First-principles data

According to r2SCAN, tetragonal Co1 Ge1 Ru1 Si1 (P4mm) (biaxially strained by -2% in the (110) plane) has a DOS near E_F (about ±0.2 eV) of 0.562 states/eV per atom, a Fermi-surface average of v_F of 2.792 10⁵ m/s, a strain-induced change in total energy of 14.92 meV atom⁻¹ and an average in-plane stress (σ_xx + σ_yy)/2 (tensile > 0) of -9.720 GPa.
According to PBE, rhombohedral C1 Hf2 O1 (R3̄m) has a volume of 12.4 Å³ per atom.
According to LDA, orthorhombic Al1 As1 Ni2 (Pmn2₁) has a DOS near E_F (about ±0.2 eV) of 0.284 states/eV per atom.
At the PBE+D3(BJ) level, monoclinic ordered W₀.₅Mo₀.₅S₂ (Pm) (biaxially strained by +2.4% in the (001) plane) shows an a-axis lattice constant of 5.822 Å, a unit-cell edge length b of 3.262 Å, a lattice parameter c of 11.43 Å, a crystal density of 6.271 g/cm3, a nearest-neighbor distance averaged over all atoms of 2.415 Å and a smallest first-neighbour distance of tungsten of 2.391 Å.
At the PBEsol level, CaZnO2 (I41/amd) shows a ΔE_f of -2.19 eV per atom.
According to MACE-MPA-0 (machine-learned potential), löllingite-type ruthenium diarsenide (biaxially strained by +1.6% in the (001) plane) (remark: without LO-TO splitting) has a top zone-centre optical mode of 240 1/cm.
At the CHGNet 0.3.0 (machine-learned potential) level, PX-phase lead(II) titanate (biaxially strained by +2% in the (001) plane) shows a strain-induced change in total energy of 1.936 meV atom⁻¹ and an average in-plane stress (σ_xx + σ_yy)/2 (tensile > 0) of 0.962 GPa.
At the rev-vdW-DF2 level, tetragonal Ir2 Si2 Th1 (P4/nmm) (biaxially strained by -1.5% in the (001) plane) (remark: doubtful) shows a DOS near E_F (about ±0.2 eV) of 0.514 states/eV per atom.
At the PBEsol level, a nanosheet of Mo1 Nb1 Se3 Te1 (remark: doubtful) shows a WF of 5.49 eV.
At the LDA level, Sc4InN5 (Immm) (+1.6% biaxial strain in the (010) plane) shows a strain-induced change in total energy of 7.619 meV atom⁻¹ and an average in-plane stress (σ_xx + σ_yy)/2 (tensile > 0) of 6.503 GPa.
At the PBEsol level, YGaN2 (P4/mmm) shows a volume of 12.4 Å³ per atom.
At the PET-OMAD-S+D3(BJ) (machine-learned potential) level, hexagonal ordered YIn₀.₅Ga₀.₅O₃ (P6̄m2) (pressure: 4 GPa) shows a volume of 12.7 Å³ per atom.
At the RPBE level, a nanosheet of ordered Hf₀.₆Zr₀.₄S₂ (uniaxially strained by +1% along a shortest lattice vector) shows a calculated electronic band gap of 1.30 eV.
At the r2SCAN level, hexagonal caesium nickel chloride (CsNiCl₃) (P6₃/mmc) (uniaxial [0001] strain of -1.2%) shows a mean transverse normal strain of 0.216 %.
According to PBE, trigonal Al3 As2 P1 (P3m1) (remark: without LO-TO splitting) has a top zone-centre optical mode of 418 1/cm.
According to PBEsol, CoAg (P-6m2) (spins ferromagnetic) has a total magnetic moment per atom of 0.86 Bohr magnetons per atom.
At the PBEsol level, monoclinic ordered Mg₀.₅Zn₀.₅SiN₂ (P2₁) (uniaxial [100] strain of -0.8%) shows an a-axis lattice constant of 5.211 Å, a unit-cell edge length b of 5.025 Å, a lattice parameter c of 6.368 Å, a crystal density of 4.021 g/cm3, a nearest-neighbor distance averaged over all atoms of 1.818 Å and a smallest first-neighbour distance of magnesium of 2.055 Å.
According to LDA, rhombohedral ordered Sc₀.₅Ga₀.₅N (R3̄m) (remark: doubtful: it includes the strain energy of another functional's geometry) has an energy relative to the C2 ordering of -22.04 meV atom⁻¹.
According to PBEsol, monoclinic Ga1 N4 Sc2 Y1 (P2/m) has a crystal density of 5.413 g/cm3, a nearest-neighbor distance averaged over all atoms of 2.215 Å, an a-axis lattice constant of 5.552 Å, a unit-cell edge length b of 3.198 Å, a lattice parameter c of 5.634 Å and a conventional unit-cell parameter β of 110.9 degrees.
According to PBEsol, orthorhombic ordered Hf₀.₅Zr₀.₅O₂ (Cmmm) has a static dielectric constant of 30.3. When Hf0.5Zr0.5O2 (alloy, Pca21) is measured, the static permittivity is 36 (10 nm film, 1 kHz, zero bias, oxygen-rich (10 s ozone dose), ferroelectric, small-signal capacitance).
At the MACE-MPA-0 (machine-learned potential) level, Mg3ZnO4 (Cmmm) (-2% biaxial strain in the (001) plane) shows a volume of 9.5 Å³ per atom.
According to PBE+SOC, delta-tungsten mononitride (biaxially strained by +1.2% in the (0001) plane) has a calculated electronic band gap of 0.00 eV.
At the PBEsol level, rhombohedral aluminum(III) oxide (Al₂O₃) (R3m) shows a calculated minimum vertical band gap of 4.069 eV. Measurements on Al2O3 (α, R-3c) find a band gap of 8.8 eV (300 K).
According to PBEsol, orthorhombic disodium metasilicate (Na₂SiO₃) (Cmc2₁) (remark: doubtful: it includes the strain energy of another functional's geometry) has a ΔE_f of -2.41 eV per atom. Experiment gives it a formation enthalpy of -1528 kJ/mol (298.16 K, crystalline).